First-principles data

When an Ir_Si center in α-quartz silicon dioxide is calculated with G0W0 from r2SCAN + r2SCAN relaxation energies (remark: spin-orbit coupling matters here, and is left out; less sure for a partly filled d or f shell; an unsure finite-size correction; a charge may not be stable; the host's gap may be too narrow; not converged with the cell's size; not checked against measurements), the (2-/3-) level relative to the valence band maximum is 8.30 eV and the (3-/4-) level relative to the valence band maximum is 8.46 eV.

When *RhH(CO)₃ → *Rh(CO)₃ + *H over Rh(111) is calculated with harmonic transition-state theory on r2SCAN+rVV10//rev-vdW-DF2 (remark: the same calculation in rev-vdW-DF2 missed its lab check on barriers; the slab's lower magnetic state isn't used), the log10 of the forward rate constant in s⁻¹ at 200 °C is 12.1, the log10 of the forward rate constant in s⁻¹ at 300 °C is 12.2, the log10 of the forward rate constant in s⁻¹ at 400 °C is 12.3 and the lg(k_rev/s⁻¹) at 300 °C, site-normalised, unit coverages is 8.7.

When Ca₃Au in Pnma (r2SCAN structure, axes c < a < b) is calculated with HSE06, the ⟨vF⟩ is 4.78 ×10⁵ m/s.

We ran r2SCAN-D4/SMD//B3LYP-D4 on the aqueous cleavage of the Si-Si bond of SiH2(OH)-SiF3 (a cluster model of silicon) by HF (3 further explicit waters, etchant at 1 mol/L, associative path) (remark: this method missed its lab check) and found that its Gibbs free energy of the product complex relative to the separated reactants at 25 °C is -103.6 kJ/mol.

We ran r2SCAN+rVV10 on the reaction SnCl4(g) → SnCl3* + Cl* (dissociative adsorption; SnCl3 goes to the Ge atom and Cl to the Si atom) at the two atoms of one dimer (bare Si and bare Ge) on otherwise H-covered Si(001)-2×1 (2.36 nm² cell) and found that its Sn-Ge internuclear distance across the new bond in the optimized product structure is 2.61 Å and its Cl-Si internuclear distance across the new bond in the optimized product structure is 2.07 Å.

When an isolated pair of neutral O and Na atoms (lowest electronic state found, spin-unrestricted) is calculated with scalar-relativistic r2SCAN, the N↑ − N↓ at 0.3 Å separation is 1, the N↑ − N↓ at 0.35 Å separation is 1, the N↑ − N↓ at 0.45 Å separation is 1, the N↑ − N↓ at 0.5 Å separation is 1, the N↑ − N↓ at 0.6 Å separation is 1 and the N↑ − N↓ at 0.7 Å separation is 1.

We ran DLPNO-CCSD(T)/CBS//B3LYP-D4 plus ωB97M-V/SMD solvation on the aqueous cleavage of the Si-H bond of Si(SiH3)(CH3)(OH)-H (a cluster model of silicon with carbon) by HF (3 further explicit waters, etchant at 1 mol/L, associative path) (remark: this method missed its lab check; in ωB97M-V/SMD it lies below a neighboring minimum, so is no barrier from that side) and found that its ΔG_TS1 vs. isolated reactants (Si–F bond making plus 2 H transfers, T = 25 °C) is 84.1 kJ/mol.

When the reaction AlH(CH₃)₂* + NiCl₂* → AlH(CH₃)₂Cl* + NiCl* on the Al/Ni-terminated NiAl(110) surface is calculated with RPBE//rev-vdW-DF2 (remark: only an estimate, as no saddle converged; further bonds break past the saddle), the transition-state energy relative to the separately adsorbed reactants is 1.18 eV.

We ran r2SCAN on Ru(0001) under a methylated silica monolayer that faces it with 2 metal-bound oxygens and 2 hydroxyl groups per Si8O12 cell (a model of a low-k dielectric) (remark: not checked against measurements; an idealized interface) and found that its energy gained as the hydroxylated monolayer bonds to the metal and releases H2 (positive if favorable) is 0.281 J/m².

We ran HSE06 on interstitial Ni in monoclinic HfO2 in P21/c (charge +1, spin 1/2, about Ci symmetry, nucleus: O with 4 Hf at 2.14 to 2.28 Å, 2.68 Å from the atom with the most spin, mean of 2 alike) and found that its principal component of A(¹⁷O) with the smallest absolute value is 3.04 MHz, its intermediate-magnitude principal value of the ¹⁷O hyperfine tensor is 3.76 MHz, its ¹⁷O A-tensor eigenvalue of largest magnitude is 3.82 MHz and its core contribution to the ¹⁷O Fermi contact term is -0.18 MHz.

We ran rev-vdW-DF2 on the surface reaction Ti(CH₃CH(CH₂)CH₃)Cl₃(ads) → Ti(CH₃C(CH₂)CH₃)Cl₃(ads) + H(ads) on Al-terminated Al₃Ti(110) (remark: this method missed its lab check; further bonds break past the saddle) and found that its activation energy from the adsorbed reactant is 0.74 eV.

When an O atom (neighbours Zn at 1.88 Å (which has 4 O), In at 2.02 Å (5 O), In at 2.12 Å (6 O); 3.77 Å from the defect) at an O vacancy holding one H (charge +1; as H on metal; the missing O was bonded to 1 In, 1 Ga and 2 Zn; nearest metals Zn at 1.9 Å, In at 2.0 Å, Ga at 2.9 Å, Zn at 3.5 Å and Zn at 3.6 Å) in amorphous In-Ga-Zn oxide (In:Ga:Zn = 5:1:6) is calculated with HSE06 on r2SCAN geometries (remark: such values missed their lab check; a learned potential made the glass; includes a lasting rearrangement of the glass; the sign means little, as η is near 1), the electric quadrupole coupling constant C_Q of the O-17 nucleus is 4.51 MHz and the EFG asymmetry parameter η is 0.89.

When a C atom (in CH3; bonded to 3 H, and to Si of the surface) of reacted CH2 (turned into CH3 (with H from the slab, on Si)) on Si(100)-(2×1), with one H on each dimer atom (coverage 0.85 per nm²) is calculated with r2SCAN ΔSCF on r2SCAN+rVV10 geometries (remark: other products may be lower), the C 1s core-level binding energy (CLBE, from the surface's pre-adsorption vacuum level, aligned to one measured peak) is 288.77 eV.

When the CuAl₂(001) surface reaction AlCl₃* → AlCl₂* + Cl* (θ phase, Al-terminated slab, 21.9 at./nm² of preadsorbed Cu) (1.46 nm² cell) is calculated with r2SCAN+rVV10//rev-vdW-DF2 (remark: the same calculation in rev-vdW-DF2 missed its lab check on clean surfaces' barriers; the layer has a lower arrangement that the search missed; the barrier may be too high, as the path starts above the reactants' lowest state; the saddle has no imaginary mode on a rigid slab; the surface itself rearranges; counts from the reactant's rearranged layer; the top may be too high, as its layer is in a higher form than the reactant's; the layer is metastable; the saddle is mainly another motion than the bond's breaking), the transition-state energy relative to the gas-phase reactant is -2.92 eV and the ΔETS relative to the clean surface (gas-phase reference for both) is -1.45 eV.

We ran r2SCAN-D4//ωB97X-D3(BJ) on the gas-phase dissociative ionization e⁻ + GaMe2(SiCl3) → GaMe(SiCl3)⁺ + CH3 + 2 e⁻ (remark: not checked against measurements) and found that its thermochemical reaction threshold ΔE(0 K) is 9.45 eV.

When a Siᵢ center in ditantalum silicide (Ta₂Si) in I4/mcm (in an open site, not as a dumbbell, lowest such form found) is calculated with r2SCAN, the defect relaxation volume (96-site supercell) is 17.3 Å3 and the Bader charge of the Si interstitial is -0.47 e.

When gaseous AlCl2(PH3)⁻ (singlet, in loosely held pieces, anion of: dichloro(phosphine)aluminium) is calculated with ωB97X-D3(BJ), the shortest Al–Cl interatomic distance is 2.278 Å and the aluminum–phosphorus distance is 4.925 Å.

We ran transition-state theory on rev-vdW-DF2//r2SCAN+rVV10 on the reaction [C4H10O3P]* + MoO2Cl2 → Cl* + [C4H10O3P]MoO2Cl* at a full inhibitor layer of butylphosphonic acid (bound by BuPO3H2 → PC4H10O3* + ½ H2; 5.4 per nm²), less one molecule per cell, on bare Cu(111) slab (1.48 nm² cell, gas at 10 Pa) (remark: not checked against measurements; from a constrained structure, not a true saddle; the product can fall back, so it assumes a further step that takes 1 s; the reference layer relaxed to a lower form; the top may be a constrained point on the way into the layer; with estimated vibrations) and found that its log10(r_net / s⁻¹) per site at 250 °C, competing reactions neglected is -7.9, its log10(r_net / s⁻¹) per site at 400 °C, competing reactions neglected is -9.2 and its log10(r_net / s⁻¹) per site at 550 °C, competing reactions neglected is -10.0.

We ran rev-vdW-DF2 on hydrogen-assisted abstraction MoO₂Cl₂* + H* → MoO₂Cl* + HCl* on Mo(110) precovered with 10.7 H per nm² (1.12 nm² cell) (remark: this method missed its lab check on clean surfaces' barriers; the layer rearranges into a higher form than its reference, and a lower one may exist; it may split as it lands; only an estimate, as no saddle converged) and found that its transition-state energy relative to the separately adsorbed reactants is 2.15 eV.

We ran harmonic transition-state theory on optB88-vdW//rev-vdW-DF2 on acac(ads) + CH₃OH(ads) → Hacac(ads) + CH₃O(ads) on Ru(101̄5) (Hacac: acetylacetone (enol), acac: acetylacetonate) (remark: the same calculation in rev-vdW-DF2 missed its lab check on barriers) and found that its lg(k_rev/s⁻¹) at 300 °C, site-normalised, unit coverages is 9.0.

When the reaction O-H* + Ru(EtCp)2 → O-Ru(EtCp)* + EtCpH (Ru(EtCp)2 = bis(ethylcyclopentadienyl)ruthenium) at a full inhibitor layer of butylphosphonic acid (bound by BuPO3H2 + OH* → PC4H10O3* + H2O; 4.5 per nm²) on hydroxylated m-ZrO₂(1̄11), bridging OH coverage 4.5 nm⁻² (1.33 nm² cell, gas at 10 Pa) is calculated with transition-state theory on r2SCAN+rVV10 (remark: not checked against measurements; from a constrained structure, not a true saddle; the final products' energy is unknown; the reference layer relaxed to a lower form; with estimated vibrations), the log10(r_net / s⁻¹) per site at 150 °C, competing reactions neglected is -111.2, the log10(r_net / s⁻¹) per site at 250 °C, competing reactions neglected is -90.3 and the log10(r_net / s⁻¹) per site at 350 °C, competing reactions neglected is -76.1.

We ran scalar-relativistic MP2 on a free pair of neutral silicon atoms (lowest electronic state found, relative to the separate atoms) (remark: not checked against measurements) and found that its interaction energy at a separation of 0.125 Å is 10029.9 eV, its interaction energy at a separation of 0.15 Å is 7379.3 eV, its interaction energy at a separation of 0.2 Å is 4321.1 eV, its interaction energy at a separation of 0.25 Å is 2715.0 eV, its interaction energy at a separation of 0.3 Å is 1814.3 eV and its interaction energy at a separation of 0.35 Å is 1283.3 eV.

We ran rev-vdW-DF2 on diffusion of subsurface O toward the Al-terminated RuAl(100) surface (1.4 O atoms/nm², from its most stable site up to 2.15 Å deep to that on the surface) (remark: not checked against measurements) and found that its overall barrier height excluding zero-point energy is 0.32 eV, its ZPE correction to the activation energy is -0.03 eV and its kinetic prefactor (300 °C) is 8.6e+12 s⁻¹.

When tetragonal Hf₀.₅Zr₀.₅O₂ (P42/nmc) whose cation sites are 6.25% La and 3.12% Ge and whose O sites are 1.56% vacant for charge compensation (stress-free, one quasi-random Zr15Hf14La2GeO63 cell) is calculated with r2SCAN+rVV10 (remark: not checked against measurements), the direction-averaged optical permittivity is 4.87.